DFT results

Calculations on GeH<sub>4</sub> (#51) with rev-vdW-DF2 yield a DOS within ~0.2 eV of E<sub>F</sub> of 0.148 states/eV per atom and a total energy with respect to the P212121 structure of 145.1 meV per atom.
Calculations on CoIr3Ge2 (P-6m2) (at 6 GPa) with DFT (PBEsol) yield a DOS within ~0.2 eV of E<sub>F</sub> of 0.596 states/eV per atom.
Calculations on Au<sub>3</sub>AgSb (#15) with DFT-LDA yield a DOS within ~0.2 eV of E<sub>F</sub> of 0.366 states/eV per atom.
With HSE12, we obtain for SbPSe (P4/nmm) (remark: doubtful) a DOS within ~0.2 eV of E<sub>F</sub> of 0.315 states/eV per atom.